K2NaI2Br (Immm) / r2SCAN (remark: doubtful: the cell and its end members may not have kept one structure) / ΔH_mix relative to K2NaI3 (Immm) and K2NaBr3 (Immm) 7.393 meV per atom